{"compound": "V_O in a-In-Ga-Zn-O (In:Ga:Zn = 3:1:1)", "system": "168-atom sample no. 7", "method": "DFT-HSE06", "remark": "a learned potential made the glass; not checked against measurements; the RPA puts such levels lower in energy", "E_C − ε(+2/0) with each charge state at its lowest-energy site [eV]": -0.37}
{"compound": "beta-Si3N4", "system": "osmium-on-silicon substitution, charge 0, atom: Si with 4 N at 1.71 to 1.78 Å, 3.6 Å from the defect", "method": "r2SCAN ΔSCF", "remark": "such values missed their lab check; the frozen core may make Si's shifts 10 to 20% too large", "ΔBE(Si 2p) vs. defect-free bulk [eV]": 0.21, "initial-state contribution to the Si 2p core-level shift relative to the perfect crystal [eV]": 0.24, "final-state relaxation contribution to the Si 2p BE shift from the perfect-lattice value [eV]": -0.03}
{"compound": "(0001) face of ruthenium with 25% of its hcp hollows filled by oxygen in a 2×2 superstructure", "system": "O atom (bonded to H and C; donating 2 H bonds to O) of intact adsorbed acetylacetone (enol), coverage 0.99 per nm²", "method": "PBEsol ΔSCF on r2SCAN+rVV10 geometries", "remark": "its lab check passed, but had no case like this", "E_B(O 1s) (E_F = 0, calibrated to one experimental line) [eV]": 533.08}
{"compound": "O vacancy with added 2 H near the interface of SiO2 on the polar faces of 4H-SiC", "system": "0.9 Å into the amorphous SiO2 from interface 1, the Si face, (0001), of 4H-SiC against SiO2", "method": "TASK", "remark": "one site in one model; one charge is only metastable; the passivant doesn't stay bonded at the defect; the same calculation in HSE06 missed its lab check", "Fermi level above the 4H-SiC VBM at which charge states +4 and +2 have equal formation energy [eV]": -0.99, "Fermi level above the 4H-SiC VBM at which charge states +3 and +2 have equal formation energy [eV]": -2.11}
{"compound": "reactant complex of the gas-phase reaction Al(CH3CH(CH3)O)(CH3)2 + HOSiH2OSiH2OH → Al(OSiH2OSiH2OH)(CH3CH(CH3)O)(CH3) + CH4", "system": "singlet; path: direct proton transfer from the second OH; second reactant: a molecular model of a pair of neighbouring silanols; surface modeled: silica", "method": "ωB97X-D3(BJ)", "d(Al–O) for the bond formed by the reaction [Å]": 1.87, "bond order (Mayer) of the Al–O bond formed on going from reactants to products": 0.58, "d(H–C) for the bond formed by the reaction [Å]": 5.36, "bond order (Mayer) of the H–C bond formed on going from reactants to products": 0.00, "d(H–O) for the bond formed by the reaction [Å]": 1.79, "bond order (Mayer) of the H–O bond formed on going from reactants to products": 0.07}
{"compound": "gas-phase reaction SnCl3(NEtMe) → SnCl2(NEtMe) + Cl", "method": "a collision-limit estimate on r2SCAN-D4//PBE0-D3(BJ)", "remark": "not checked against measurements", "upper-bound log10 k(p→∞) at 200 °C, with k in s⁻¹": -16.4, "upper-bound log10 k(p→∞) at 300 °C, with k in s⁻¹": -10.5, "upper-bound log10 k(p→∞) at 400 °C, with k in s⁻¹": -6.3}
{"compound": "conversion of [Cd(H2O)7]²⁺ to [Cd(C3H4N2)(H2O)5]²⁺ in water with uptake of one C3H4N2 and loss of 2 H2O", "system": "ligand, in any protonation state: imidazole", "method": "ωB97M-V/C-PCM//B3LYP-D4 with no outer waters", "remark": "the same calculation in ωB97M-V/SMD missed its lab check", "log stability constant (log₁₀ K) at 25 °C": 6.2}
{"compound": "ion-pair production in the gas phase (e + SbOBr → SbO⁺ + Br⁻ + e)", "method": "ωB97M-V//ωB97X-D3(BJ)", "remark": "not checked against measurements", "0 K thermochemical limit for the reaction [eV]": 7.66}
{"compound": "amorphous indium gallium zinc oxide with an atomic ratio of In:Ga:Zn = 1:4:1", "system": "Ga atom (bonded to 5 O at 1.84 to 2.04 Å), defect-free, quenched sample 1", "method": "HSE06 on r2SCAN geometries", "remark": "such values missed their lab check; a learned potential made the glass", "gallium-71 quadrupolar coupling C_Q [MHz]": 24.7}
{"compound": "amorphous Ga-Zn-O with Ga:Zn = 1:1", "system": "Zn atom (bonded to 4 O; 3.83 Å from the defect) at an O vacancy (charge 0; the missing O was bonded to 2 Ga and 2 Zn; nearest metals Ga at 1.4 Å, Ga at 1.6 Å, Zn at 2.3 Å, Zn at 2.8 Å and Zn at 2.9 Å)", "method": "DFT-r2SCAN", "remark": "such values missed their lab check; a learned potential made the glass", "⁶⁷Zn quadrupolar coupling constant C_Q [MHz]": -17.2, "η_Q": 0.63}
{"compound": "hydroxylated alpha-phase Al2O3 (0001) with 15.3 × 10¹⁴ bridging OH groups per cm²", "system": "surface Al atom (bonded to 5 O, and to F of the adsorbate; 0.9 Å below the adsorbate-free surface's top heavy atom) beside reacted PF5 (split into F4HOP (with OH from the slab, with no bond to the surface) and F (on Al)), coverage 0.73 per nm²", "method": "HSE06 ΔSCF on r2SCAN+rVV10 geometries", "remark": "its lab check passed, but had no case like this; its calibration, in a metal, may not carry over; other products may be lower", "Al 2p3/2 binding energy (referenced to the vacuum level of the adsorbate-free surface, calibrated to one measured line) [eV]": 77.57}
{"compound": "bare CoSi2(111), ending in a Si-Co-Si trilayer", "system": "O atom (bonded to H and C; donating an H bond to O) of intact adsorbed acetylacetone (enol), coverage 0.91 per nm²", "method": "r2SCAN ΔSCF on r2SCAN+rVV10 geometries", "remark": "not checked against measurements", "core-level O 1s binding-energy shift (relative to O bonded to H and C in gaseous Hacac, after adding the adsorbate-free surface's work function) [eV]": -0.49, "initial-state part of the O 1s shift (relative to O bonded to H and C in gaseous Hacac, after adding the adsorbate-free surface's work function) [eV]": 2.09, "final-state (screening) part of the O 1s shift (relative to O bonded to H and C in gaseous Hacac, after adding the adsorbate-free surface's work function) [eV]": -2.58}
{"compound": "HfO2:Ga (18.8 cat%) in the monoclinic P21/c phase with compensating V_O on 4.69% of sites", "system": "stress-free, one quasi-random Hf26Ga6O61 cell", "method": "r2SCAN+rVV10", "crystallographic density [g/cm^3]": 9.296, "effective polar-mode frequency [1/cm]": 339}
{"compound": "transition state of the gas-phase ligand exchange Cu(Me-amd) + Si2H6 → CuH + CH3NC(CH3)N(CH3)SiH2SiH3", "system": "singlet path; Me-amd: N,N'-dimethylacetamidinate", "method": "ωB97X-D3(BJ)", "r(Cu–N) for the bond being broken [Å]": 1.93, "Mayer bond order of the breaking Cu–N bond": 0.56, "r(Si–H) for the bond being broken [Å]": 1.59, "Mayer bond order of the breaking Si–H bond": 0.68, "Cu-H distance (forming bond) [Å]": 1.80, "MBO of the forming Cu–H bond": 0.28}
{"compound": "NH2-covered Si-terminated NbSi2(10-12)", "system": "1.53 nm² cell", "method": "RPBE//rev-vdW-DF2", "remark": "not checked against measurements; the surface itself rearranges; may be far too high, as forms that rebuild the surface were set aside", "average formation energy per adsorbate at a coverage of 15.6 nm⁻², relative to gas-phase NH3 and H2 [eV]": 0.41}
{"compound": "zinc-blende SiGe", "space_group": "F-43m", "system": "vacancy on the silicon sublattice adjacent to a boron-on-silicon substitution, an ordered alloy, charge 0, spin 1/2, about Cs symmetry, nucleus: Si with 4 Ge at 2.40 to 2.41 Å, 6.11 Å from the atom with the most spin, mean of 2 alike", "method": "r2SCAN on HSE06 geometries", "remark": "the isotropic part lacks core polarization", "²⁹Si a_iso [MHz]": -13.5, "anisotropic HF interaction constant b for ²⁹Si (defined by A∥ = a + 2b) [MHz]": -2.43}